DFT (PBEsol) gives the (110) Ni5Pt2Fe3 surface (P4/mmm) (7.3 Å slab) a net magnetic moment of 1.22 μB/atom. DFT (PBEsol) predicts that RhCrAs (P-62m) (remark: not the ground state) has a net magnetic moment of 1.11 μB/atom. N12 predicts that Al2Ga2Mn3 (C2/m) has a net magnetic moment of 0.98 μB/atom. r2SCAN meta-GGA gives PtPd3Co8Ni4 (P3m1) a net magnetic moment of 1.17 μB/atom. DFT (PBEsol) predicts that manganous oxide (P42/mmc) has a net magnetic moment of 1.59 μB/atom. optB86b-vdW gives FeAgAsO4 (I-4) a net magnetic moment of 0.57 μB/atom. DFT-LDA predicts that the (110) MoCsO3 surface (P21/m) (8.0 Å slab) has a net magnetic moment of 0.20 μB/atom. r2SCAN meta-GGA gives the (10-10) CrTl2NaCl6 surface (P-3m1) (6.0 Å slab) a net magnetic moment of 0.30 μB/atom.